DFT results

Compound	Functional	Remark	Shortest Sn-Sn distance [Å]
β-Sn (212) twin boundary	r²SCAN	r2SCAN puts another bulk phase lower; may depend on the cell's size; the boundary is a wide layer	2.95